formula	space group	case	theory	remark	result
an adatom of Nb on free-standing monolayer 2H-WS2	-	-	HSE06	a charge is only barely stable	highest stable charge 2 e; lowest stable charge 0.00 e
Aurivillius-phase SrBi2Ta2O9	Cmc21, orthorhombic	C_O center, 8b site, CN = 1 (Ta), d_avg = 1.89 Å	r2SCAN with HSE06 band edges	a lower state may be missing	highest stable charge 6 e; lowest stable charge -2 e
m-ZrO2	-	Sn_Zr center	HSE06	a further charge may be stable	highest stable charge 0.00 e; lowest stable charge -2 e
monoclinic As2Se3	P21/c, monoclinic	Ag_i center	r2SCAN+rVV10 with HSE06 band edges	a lower state may be missing	highest stable charge 1 e; lowest stable charge -1 e
rhombohedral Bi2Se3	R-3m	N on Se's site, on the 6c site with 3 Bi neighbours at a mean 2.85 Å	DD-RSH-CAM	this method missed its lab check	highest stable charge 0.00 e; lowest stable charge -1 e
orthorhombic Sb2S3	-	N_i center	HSE06	a lower state may be missing; a further charge may be stable; this method missed its lab check	highest stable charge 5 e; lowest stable charge -3 e
zinc blende CdTe	-	Zn_i center	r2SCAN+rVV10 with HSE06 band edges	a further charge may be stable; a lower state may be missing	highest stable charge 2 e; lowest stable charge 0.00 e
tetragonal perovskite BaTiO3	-	Pd_Ti center	DD-RSH-CAM	the perfect host is probably unstable at 0 K; a further charge may be stable	highest stable charge 0.00 e
wurtzite GaN	P63mc	Mg on Ga's site	DD-RSH-CAM	a charge may not be stable; a further charge may be stable; this method missed its lab check	highest stable charge 1 e
orthorhombic Ta3N5	-	vanadium substitutional on Ta, site 8f (6 × N, mean bond length 2.09 Å)	HSE06	a further charge may be stable; this method missed its lab check	highest stable charge 4 e; lowest stable charge -2 e
an adatom of N on free-standing monolayer ZrNCl (β)	-	-	dielectric-dependent range-separated hybrid r2SCAN	a further charge may be stable	highest stable charge 1 e; lowest stable charge 0.00 e
cubic Sc2O3	-	Ta_Sc center, Wyckoff 24d, CN = 6 (O), d_avg = 2.12 Å	r2SCAN with HSE06 band edges	-	highest stable charge 2 e
Al8SbAs7	F-43m, cubic	Ba_Al center, ordered alloy, 16e Wyckoff site, 4-fold As coordination, average bond length 2.48 Å	HSE06	a further charge may be stable; not checked against measurements	highest stable charge 0.00 e; lowest stable charge -1 e
YAl3N4	Cm, monoclinic	Nb_Al center, alloy with ordered site occupancy, 2a crystallographic site with 4 adjacent nitrogen atoms, 1.95 Å away on average	DD-RSH-CAM	-	highest stable charge 2 e; lowest stable charge 0.00 e
3R-MoS2	R3m, rhombohedral	Ag_i center	DD-RSH-CAM	a lower state may be missing; this method missed its lab check	highest stable charge 1 e; lowest stable charge 0.00 e
Al4Sb3As	P-43m	interstitial Pt, an ordered alloy	HSE06	a lower state may be missing; a charge may not be stable; this method missed its lab check	highest stable charge 1 e; lowest stable charge 0.00 e
GaAl3P4	P-43m, cubic	As_i center, ordered alloy	HSE06	a charge may not be stable; a lower state may be missing; the guest may have taken a host atom's site; a further charge may be stable; this method missed its lab check	highest stable charge 4 e
InAlP2	P-4m2, tetragonal	Ta_Al center	r2SCAN with HSE06 band edges	-	highest stable charge 2 e
Mg3CdTe4	P-43m, cubic	Y_Mg center, ordered alloy	HSE06	the carriers may be the host's own; this method missed its lab check	highest stable charge 1 e
Zn4SeS3	P-43m, cubic	Cr_Zn center, ordered alloy	DD-RSH-CAM	this method missed its lab check	highest stable charge 1 e; lowest stable charge -1 e
rock salt PbS	-	Bi_S center	HSE06	a charge may not be stable; a further charge may be stable; this method missed its lab check	highest stable charge 3 e; lowest stable charge -1 e
MgAl2O4 spinel	Fd-3m	P on O's site	DD-RSH-CAM	a further charge may be stable; this method missed its lab check	highest stable charge 3 e; lowest stable charge -1 e
MgZn3Se4	P-43m, cubic	As_Mg center, ordered alloy	r2SCAN with HSE06 band edges	-	highest stable charge 2 e; lowest stable charge -1 e
ScAl7N8	Cm, monoclinic	Pb_Sc center, ordered alloy	DD-RSH-CAM	this method missed its lab check	highest stable charge 1 e; lowest stable charge -1 e